First-principles data

Within PBEsol, the (11-20) surface of SrPtZnGa (R3m) (4.4 Å film) is found to have a surface energy σ of 0.9 J m-2.

Within r²SCAN, the rhombohedral Ag (10$\bar{1}$1) surface (R$\bar{3}$m, No. 166) (d$_{slab}$ = 7.4 Å) is found to have a surface energy σ of 0.9 J m-2. When Ag (Fm-3m) is measured, the mean surface energy is 1.14 J/m² (crystal-vapor).

Within PET-OMAD-S (machine-learned potential), the rhombohedral PbSnSTe (11$\bar{2}$0) surface (R3m, No. 160) (d$_{slab}$ = 6.6 Å) is found to have a surface energy σ of 0.5 J m-2.

The (110) surface of Ru2PtNi (Pmmm) (8.7 Å film) was studied in r²SCAN, where its surface energy σ equals 2.1 J m-2.